{"formula": "orthorhombic ScGeSbTe4", "sg": "Pnma, orthorhombic", "case": "element: Ge", "xc": "r2SCAN meta-GGA", "mean screening shift of Ge 3d5/2 [eV]": -0.02}